First-principles data

We ran PBEsol on the (11-20) surface of Ti2TaW3 in P3m1 (6.7 Å film) and found that its work function is 4.79 eV.
When the (001) surface of beta-SbO2 in C2/c (3.9 Å film) is calculated with PBEsol, the work function is 6.12 eV.
When the Au1 In4 Pt1(112̄0) surface in R3̄m (4.6 Å slab) is calculated with PBEsol, the work function is 4.17 eV.
When the C5 Ta2 Ti1 W2(1 1 0) surface in I4/mmm (6.6 Å slab) is calculated with PBEsol, the work function is 3.93 eV.